- ordered LiTa$_{0.5}$Nb$_{0.5}$O$_{3}$ (R3): DFT-PBEsol (remark: without LO-TO splitting) top zone-centre optical mode 891 cm⁻¹
- Ba2TiSnO6 (P4/mmm), +2.4% uniaxial strain along [001]: SCAN (remark: doubtful) harmonic mean of the directional hole effective masses 1.163 m₀